DFT results

Task: estimate the PBEsol + Boltzmann transport with a constant mean free path result for ZrNi4P2 (space group P42/mnm) (r2SCAN structure) (remark: the same calculation in r2SCAN missed its lab check).
Answer: ordinary low-field Hall coefficient RH for B ∥ a at 295 K (negative for electrons) 0.715 ×10⁻¹⁰ m³/C, weak-field ordinary Hall constant at 295 K for a c-axis field (positive if hole-like) -0.027 ×10⁻¹⁰ m³/C and orientation-averaged normal Hall coefficient at 295 K (low field, negative for n-type conduction) 0.468 ×10⁻¹⁰ m³/C

Task: estimate the r2SCAN + spin-orbit coupling + Boltzmann transport with a constant mean free path result for LuOs2 (space group P63/mmc) (r2SCAN structure) (remark: the same calculation in r2SCAN missed its lab check; a component's sign depends on the scattering that is assumed; so anisotropic that a polycrystal's value can lie far from the mean).
Answer: ordinary low-field Hall coefficient RH for B ∥ a at 295 K (negative for electrons) -0.031 ×10⁻¹⁰ m³/C, weak-field ordinary Hall constant at 295 K for a c-axis field (positive if hole-like) -0.842 ×10⁻¹⁰ m³/C and orientation-averaged normal Hall coefficient at 295 K (low field, negative for n-type conduction) -0.301 ×10⁻¹⁰ m³/C